r2SCAN run on underdense amorphous InGaZnO4 of density 4.75 g/cm³, Ga atom (bonded to 4 O; 3.95 Å from the defect) at interstitial H (charge +1; as a hydroxyl; nearest metals Ga at 2.6 Å, In at 2.8 Å, Ga at 2.9 Å, Zn at 3.0 Å and Zn at 3.4 Å) (remark: not checked against measurements; a learned potential made the glass; without the cell's charged background, about 0.2 eV higher per unit of positive charge; with the core hole its sign may differ) finished: initial-state Ga 1s core-level shift (CLS) from the mean Ga binding energy in the defect-free film = 0.17 eV, Ga 1s binding energy shift in the initial-state approximation, relative to the same atom without the defect = 0.12 eV